| compound | space group | measured | method | remark | result |
|---|---|---|---|---|---|
| Ta<sub>2</sub>Si deposited on Si (001), with Pt segregation | - | - | r²SCAN with HSE06 band edges | this method failed its lab check | electron injection barrier 0.56 eV; hole injection barrier 0.56 eV |
| CdS | P6<sub>3</sub>mc | CdS (wurtzite, P63mc): electronic permittivity = 5.32 (298 K) | r2SCAN | a coarse k-mesh leaves it low | electronic permittivity ε<sub>el</sub> 5.3 |
| scheelite-structured CaWO<sub>4</sub> (112) with a Ru (0001) overlayer | - | - | r²SCAN+rVV10 with HSE06 band edges | - | electron injection barrier 1.35 eV |
| a-HfO<sub>2</sub> with a Pb<sub>3</sub>Fe overlayer | - | - | r2SCAN | a learned potential made the glass; this method failed a lab check: effective work function on HfO₂ | effective work function 4.191 eV |
| L21 Co<sub>2</sub>FeAl (110) on spinel Mg<sub>2</sub>GeO<sub>4</sub> (110) | - | - | r²SCAN+rVV10 | - | minimum interfacial distance 1.83 angstrom |
| GaAs<sub>0.125</sub>P<sub>0.5625</sub>Sb<sub>0.3125</sub>–Ge heterointerface, strained to GaAs (110) | - | - | HSE06 with spin–orbit coupling | - | valence-band offset (first layer minus the second layer) -0.392 eV; calculated energy gap of the first layer 1.433 eV; calculated energy gap of the second layer 0.711 eV |
| FeB-type ZrGe (010) on cubic GeTe (110) | - | - | r²SCAN+rVV10 with HSE06 band edges | this method failed a lab check: a barrier's change between two metals on one substrate | electron injection barrier 0.33 eV; hole injection barrier -0.05 eV |
| tetragonal Cs<sub>2</sub>HgO<sub>2</sub> (001) on rhombohedral RbIO<sub>3</sub> (11-20) | - | - | r²SCAN+rVV10 | - | work of separation 0.19 J/m2; minimum interfacial distance 3.25 angstrom; interface dipole potential step ΔV -0.37 eV |